First-principles data

Calculations on a hydroxyl's O at interstitial H (charge -1; with two electrons trapped on metals) in amorphous indium gallium zinc oxide with an atomic ratio of In:Ga:Zn = 2:2:1 with LAK ΔSCF on r2SCAN geometries (remark: a learned potential made the glass; some sites may ionize in a larger cell; some sites aren't minima in HSE06; some sites include a lasting rearrangement of the glass; most sites are probably less stable than at charge +1) yield a 1-standard-deviation spread of the O 1s XPS chemical shift over 32 sites of 0.50 eV.
With scalar-relativistic Hartree-Fock, we obtain for a single gas-phase pair of neutral Si and Sn atoms (lowest state found, E(AB) − E(A) − E(B)) (remark: not checked against measurements) an energy relative to the separated atoms at R = 2.2 Å of -0.527 eV.
With r2SCAN+rVV10, we obtain for the reaction SiH2CH3* + H* → SiH2* + CH4(g) (elimination from an adsorbed fragment; the group's CH3 leaves with the other site's H) at two bonded surface atoms (Ge-SiH2CH3 and Ge-H) on Si(110) with all other surface sites terminated by H (computational cell spanning 1.25 nm^2) (remark: not checked against measurements; the path's product lies well above the lowest) a transition-state energy relative to the adsorbed products of 0.88 eV.
Calculations on a free-standing 0.64 nm thick (10-10) film of Co (P63/mmc) (6 atomic layers, both faces Co-terminated and cut 0.71 Å above the next layer) with DFT (PBEsol) yield a highest atom-resolved magnetic moment of 1.76 Bohr magnetons, a minimum atomic magnetic moment m_min (negative when opposite to the largest moment) of 1.62 Bohr magnetons and a sum of local magnetic moments per 6-atom cell of 10.02 Bohr magnetons.
With DFT (r2SCAN), we obtain for vacant O site in low-density amorphous InGaZnO4 (mass density 5.53 g/cm³) (Fermi energy at EC, chemical potential set by ½O2) (remark: a learned potential made the glass; not checked against measurements) a standard deviation over samples of the formation energy at the most stable site, charge +2 of 0.19 eV and a standard deviation over samples of the formation energy at the most stable site, charge 0 of 0.21 eV.
With PBE0-D3(BJ)//ωB97X-D3(BJ), we obtain for the gas-phase dissociative electron attachment e⁻ + GeMe(OMe) → GeMe + OCH3⁻ (remark: not checked against measurements) a thermochemical threshold Eth(0 K) of 2.31 eV.
With harmonic transition-state theory on rev-vdW-DF2, we obtain for the reaction cyclo[CCCH2CH2CHCHCH2CH]* → cyclo[CCCH2CH2CCHCH2CH]* + H* on Ru(0001) (remark: this method missed its lab check on barriers) a 200 °C forward rate constant, log10(k/s⁻¹) of 11.0, a 300 °C forward rate constant, log10(k/s⁻¹) of 11.4, a 400 °C forward rate constant, log10(k/s⁻¹) of 11.7 and a log10 of the site-normalized backward rate constant in s⁻¹ at unit coverages, 300 °C of 8.8.
Calculations on star-C4 adsorbed on Si-terminated CoSi2(111) (star-C4: three bare carbon atoms around a fourth) with rev-vdW-DF2 (remark: this method missed its lab check) yield a ΔEf [CH4(g)/H2(g) reference] of 9.02 eV.
With DFT (PBEsol), we obtain for rock salt Al0.67Sc0.33N with Ti on 6.25% of the cation sites and compensating vacancies on 2.08% of the cation sites (stress-free, one quasi-random Al28Sc16Ti3N48 cell) (remark: the same calculation in HSE06 missed its lab check) a theoretical energy band gap (counting any defect levels) of 0.65 eV.
With ωB97M-V//ωB97X-D3(BJ), we obtain for the gas-phase ion-pair formation e⁻ + GeMeEt → GeEt⁺ + CH3⁻ + e⁻ (remark: not checked against measurements) a thermochemical threshold Eth(0 K) of 9.43 eV.
Calculations on the band of the bend of CH bonded to two C (the 4th highest in wavenumber of 9 such; 2 modes per cell) at the reacting site after the step OH* + aniline → NHPh* + H2O on hydroxylated m-HfO2(-111) with 2.3 terminal and 2.3 bridging OH groups per nm² (slab model with a cell area of 1.3 nm²) with r2SCAN+rVV10 (remark: not checked against measurements; the product may have lower forms) yield an absolute IR intensity A per cell (E-field perpendicular to the surface) of 2.1 km/mol.
Calculations on HfSi2 (hafnium disilicide) (Cmcm, no. 63) (off-stoichiometric, +0.2 at.% Hf) with RPBE + transition-state theory with r2SCAN vibrations (remark: the same calculation in r2SCAN missed its lab check on diffusion in compounds; a lower path may exist) yield a diffusion activation energy Q of Hf in the c direction at 300 °C (net atomic transport, not tracer) of 2.48 eV, a base-10 logarithm of the net-transport diffusion coefficient of hafnium along [001], as distinct from its tracer value, in cm²/s at 100 °C of -39.3, a base-10 logarithm of the net-transport diffusion coefficient of hafnium along [001], as distinct from its tracer value, in cm²/s at 300 °C of -27.6 and a base-10 logarithm of the net-transport diffusion coefficient of hafnium along [001], as distinct from its tracer value, in cm²/s at 400 °C of -24.3.